First-principles data

Q: What does RPBE + transition-state theory with a kT/h prefactor give for a threefold-coordinated Si atom (C_3≡Si•) near the interface of SiO2 on polar 4H-SiC faces (0.8 Å into the 4H-SiC from interface 1, the Si face, (0001), of 4H-SiC against SiO2, total charge 0, reaction: Si-H → bare Si + H on a nearby anion) (remark: one path at one site in one model; the same calculation in HSE06 missed its lab check)?
A: The order of magnitude, log10(k/s⁻¹), of the forward rate with zero-point vibrational energy correction at 125 °C is -21.7 and the order of magnitude, log10(k/s⁻¹), of the forward rate with zero-point vibrational energy correction at 400 °C is -7.3.